{"compound": "Sr-doped polar orthorhombic HfO2 (Pca2₁) with Sr on 3.12% of cation sites and charge-compensating vacancies on 1.56% of O sites", "system": "coherent with the (111) plane of the polar phase at -2% biaxial strain, in its own most stable orientation, one SQS supercell (Hf31SrO63)", "method": "r²SCAN+rVV10", "volume per cation site [Å³]": 32.57, "mean in-plane stress (positive if tensile) [GPa]": -8.5}
{"compound": "polar orthorhombic (Pca21) ZrO2 with Ca on 3.12% of the cation sites and Nb on 6.25% of the cation sites", "system": "stress-free, one quasi-random Zr29Nb2CaO64 cell", "method": "r²SCAN+rVV10", "volume per cation site [Å³]": 33.87, "mean polar displacement of the anions from their fluorite sites [Å]": 0.289}
{"compound": "Mg-doped wurtzite ZnO with Mg on 4.17% of cation sites", "system": "σ = 0, single SQS configuration, Zn46Mg2O48", "method": "r²SCAN+rVV10", "volume per cation site [Å³]": 23.41, "c/a ratio": 1.609, "mean internal parameter u": 0.3799}
{"compound": "Be-doped wurtzite ZnO with Be on 8.33% of cation sites", "system": "σ = 0, single SQS configuration, Zn44Be4O48", "method": "r²SCAN+rVV10", "volume per cation site [Å³]": 22.40, "c/a ratio": 1.612, "mean internal parameter u": 0.3795}
{"compound": "polar orthorhombic ZrO2 with Ti substituting for 12.5% of the cations", "system": "σ = 0, Zr28Ti4O64 SQS (one configuration), homogeneous P reversal through Pbcm, O anions traversing the metal planes", "method": "r²SCAN+rVV10", "volume per cation site (at the transition state) [Å³]": 32.50, "calculated band gap (at the transition state) [eV]": 3.44}
{"compound": "Sc-doped wurtzite GaN with Sc on 41.7% of cation sites", "system": "(0001) film, -2% biaxial strain, one Ga28Sc20N48 SQS", "method": "r²SCAN+rVV10", "volume per cation site [Å³]": 24.51, "c/a ratio": 1.624, "mean internal parameter u": 0.3797, "mean in-plane stress (positive if tensile) [GPa]": -5.5}
{"compound": "wurtzite Al0.83Sc0.17N with In on 12.5% of the cation sites", "system": "stress-free, one quasi-random Al34Sc8In6N48 cell, lowest unconstrained path found for polarization reversal in 48 formula units", "method": "r²SCAN+rVV10", "volume per cation site (at the transition state) [Å³]": 23.40, "c/a ratio (at the transition state)": 1.578, "calculated band gap (at the transition state) [eV]": 3.12}
{"compound": "Ba-doped polar orthorhombic ZrO2 (Pca2₁) with Ba on 3.12% of cation sites and charge-compensating vacancies on 1.56% of O sites", "system": "(001)-oriented film at +3% biaxial strain, single Zr31BaO63 special quasirandom structure, lowest unconstrained polarization-switching path found for 32 formula units", "method": "r²SCAN+rVV10", "volume per cation site (at the transition state) [Å³]": 35.62, "calculated band gap (at the transition state) [eV]": 3.92}
{"compound": "Lu-doped wurtzite GaN with Lu on 16.7% of cation sites", "system": "(0001)-oriented film at -1% biaxial strain, single Ga40Lu8N48 special quasirandom structure, lowest unconstrained polarization-switching path found for 48 formula units", "method": "r²SCAN+rVV10", "volume per cation site (at the transition state) [Å³]": 24.34, "c/a ratio (at the transition state)": 1.664, "calculated band gap (at the transition state) [eV]": 2.15}
{"compound": "polar orthorhombic (Pca21) HfO2 with Al on 6.25% of the cation sites and F on 3.12% of the anion sites", "system": "stress-free, one quasi-random Hf30Al2O62F2 cell", "method": "r²SCAN+rVV10", "volume per cation site [Å³]": 32.96, "mean polar displacement of the anions from their fluorite sites [Å]": 0.255}
{"compound": "wurtzite GaN with Sc on 4.17% of the cation sites", "system": "stress-free, one quasi-random Ga46Sc2N48 cell, uniform polarization reversal through the layered hexagonal structure", "method": "r²SCAN+rVV10", "volume per cation site (at the transition state) [Å³]": 22.33, "c/a ratio (at the transition state)": 1.410, "calculated band gap (at the transition state) [eV]": 1.94}
{"compound": "polar orthorhombic HfO2 with Ce substituting for 6.25% of the cations", "system": "(001)-oriented film at 0% biaxial strain, single Hf30Ce2O64 special quasirandom structure, lowest unconstrained polarization-switching path found for 32 formula units", "method": "r²SCAN+rVV10", "volume per cation site (at the transition state) [Å³]": 33.68, "calculated band gap (at the transition state) [eV]": 2.39}
{"compound": "o-HfO2 (Pca2₁, polar)", "system": "biaxial strain -2% in the (101) film plane, domain-wall-free switching along the path that swaps polar and spacer layers", "method": "r²SCAN+rVV10", "volume per cation site (at the transition state) [Å³]": 33.82, "calculated band gap (at the transition state) [eV]": 5.21}
{"compound": "(Sr, Si)-codoped w-AlN with Sr on 8.33% and Si on 8.33% of cation sites", "system": "σ = 0, single SQS configuration, Al40Sr4Si4N48", "method": "r²SCAN+rVV10", "volume per cation site [Å³]": 21.86, "c/a ratio": 1.609, "mean internal parameter u": 0.3812}
{"compound": "hexagonal wurtzite Al0.67Sc0.33N with a cation-site Si fraction of 8.33% and an anion-site C fraction of 8.33%", "system": "σ = 0, single SQS configuration, Al28Sc16Si4C4N44", "method": "r²SCAN+rVV10", "volume per cation site [Å³]": 22.92, "c/a ratio": 1.516, "mean internal parameter u": 0.3986}
{"compound": "oxygen-deficient ferroelectric o-phase Hf0.75Zr0.25O2 (Pca2_1), uncompensated, O-site vacancy fraction 3.12%", "system": "stress-free, one Hf24Zr8O62 SQS, homogeneous ferroelectric reversal along the tetragonal-mediated path", "method": "r²SCAN+rVV10", "volume per cation site (at the transition state) [Å³]": 33.24, "calculated band gap (at the transition state) [eV]": 1.61}
{"compound": "Y-doped antipolar orthorhombic Pbca ZrO2 with 6.25% Y on the cation sites and 1.56% charge-compensating O vacancies on the O sites", "system": "σ = 0, single SQS configuration, Zr30Y2O63", "method": "r²SCAN+rVV10", "volume per cation site [Å³]": 34.01}
{"compound": "antipolar Hf0.5Zr0.5O2, orthorhombic, SG 61 (Pbca)", "system": "coherent with the (001) plane of the polar phase at +1% biaxial strain, in its own most stable orientation, one SQS supercell (Hf16Zr16O64)", "method": "r²SCAN+rVV10", "volume per cation site [Å³]": 33.58, "mean in-plane stress (positive if tensile) [GPa]": 3.7}
{"compound": "tetragonal P42/nmc ZrO2 with Ge and Ti substituting 3.12% and 3.12% of the cations, respectively", "system": "σ = 0, single SQS configuration, Zr30GeTiO64", "method": "r²SCAN+rVV10", "volume per cation site [Å³]": 33.47}
{"compound": "hexagonal wurtzite Al0.67Sc0.33N with a cation-site Be fraction of 8.33% and an anion-site O fraction of 8.33%", "system": "zero stress, single Al28Sc16Be4N44O4 SQS, lowest-energy unconstrained switching path found, 48 f.u. reversed", "method": "r²SCAN+rVV10", "volume per cation site (at the transition state) [Å³]": 22.71, "c/a ratio (at the transition state)": 1.500, "calculated band gap (at the transition state) [eV]": 3.16}
{"compound": "Cd-doped rocksalt ZnO with 8.33% of the cation sites substituted", "system": "σ = 0, single SQS configuration, Zn44Cd4O48", "method": "r²SCAN+rVV10", "volume per cation site [Å³]": 19.81}
{"compound": "polar orthorhombic Hf0.5Zr0.5O2 whose cation sites are 6.25% Gd and 3.12% Si, with 1.56% of the O sites vacant to compensate", "system": "stress-free cell, one SQS of composition Zr15Hf14Gd2SiO63, uniform +P to -P reversal, polar ↔ spacer layers", "method": "r²SCAN+rVV10", "remark": "includes an atom's hop to another site; 4f levels left out", "volume per cation site (at the transition state) [Å³]": 34.00, "calculated band gap (at the transition state) [eV]": 4.50}
{"compound": "Ca-doped polar orthorhombic (Pca2_1) ZrO2 with Ca on 3.12% of cation sites, compensating vacancies on 1.56% and uncompensated vacancies on 1.56% of the O sites", "system": "stress-free cell, one SQS of composition Zr31CaO62, uniform +P to -P reversal, polar ↔ spacer layers", "method": "r²SCAN+rVV10", "volume per cation site (at the transition state) [Å³]": 34.03, "calculated band gap (at the transition state) [eV]": 1.48}
{"compound": "Nd-doped wurtzite GaN with Nd on 4.17% of cation sites", "system": "zero stress, one Ga46Nd2N48 SQS supercell, coherent switching path through the planar layered-hexagonal structure", "method": "r²SCAN+rVV10", "remark": "4f levels left out", "volume per cation site (at the transition state) [Å³]": 22.85, "c/a ratio (at the transition state)": 1.420, "calculated band gap (at the transition state) [eV]": 1.76}
{"compound": "Ce-doped antipolar orthorhombic Pbca Hf0.5Zr0.5O2 with 6.25% of the cation sites occupied by Ce", "system": "coherent with the (111) plane of the polar phase at +1% biaxial strain, in its own most stable orientation, one SQS supercell (Hf15Zr15Ce2O64)", "method": "r²SCAN+rVV10", "volume per cation site [Å³]": 34.20, "mean in-plane stress (positive if tensile) [GPa]": 4.4}
{"compound": "wurtzite AlN with In on 8.33% of the cation sites, with the dopants filling whole columns along c", "system": "stress-free, Al44In4N48 cell, lowest unconstrained path found for polarization reversal in 48 formula units", "method": "r²SCAN+rVV10", "volume per cation site (at the transition state) [Å³]": 21.91, "c/a ratio (at the transition state)": 1.623, "calculated band gap (at the transition state) [eV]": 3.69}
{"compound": "Mg-doped polar orthorhombic HfO2 (Pca2₁) with Mg on 3.12% of cation sites and charge-compensating vacancies on 1.56% of O sites", "system": "biaxially strained (0%) (001) film, single Hf31MgO63 SQS, coherent polarization reversal, O-crossing path through Pbcm (cation planes traversed)", "method": "r²SCAN+rVV10", "volume per cation site (at the transition state) [Å³]": 32.42, "calculated band gap (at the transition state) [eV]": 3.96}
{"compound": "wurtzite Al0.83Sc0.17N with compensating vacancies on 2.08% of the cation sites and compensating vacancies on 2.08% of the N sites", "system": "stress-free, one quasi-random Al39Sc8N47 cell", "method": "r²SCAN+rVV10", "volume per cation site [Å³]": 21.95, "c/a ratio": 1.568, "mean internal parameter u": 0.3944}
{"compound": "tetragonal (P42/nmc) ZrO2 with Sr on 6.25% of the cation sites and Mo on 6.25% of the cation sites", "system": "stress-free, one quasi-random Zr28Sr2Mo2O64 cell", "method": "r²SCAN+rVV10", "volume per cation site [Å³]": 34.32}
{"compound": "B-doped wurtzite GaN with B on 4.17% of cation sites", "system": "(0001) film, +3% biaxial strain, Ga46B2N48 SQS cell, homogeneous polarization switching via the h-BN-like structure", "method": "r²SCAN+rVV10", "volume per cation site (at the transition state) [Å³]": 22.17, "c/a ratio (at the transition state)": 1.498, "calculated band gap (at the transition state) [eV]": 2.13}
{"compound": "tetragonal (P42/nmc) HfO2 with Lu on 12.5% of the cation sites and Ta on 12.5% of the cation sites", "system": "stress-free, one quasi-random Hf24Lu4Ta4O64 cell", "method": "r²SCAN+rVV10", "volume per cation site [Å³]": 33.22}
{"compound": "Er-doped polar orthorhombic HfO2 (Pca2₁) with Er on 12.5% of cation sites and charge-compensating vacancies on 3.12% of O sites", "system": "σ = 0, single SQS configuration, Hf28Er4O62", "method": "r²SCAN+rVV10", "volume per cation site [Å³]": 33.79, "mean polar displacement of the anions from their fluorite sites [Å]": 0.242}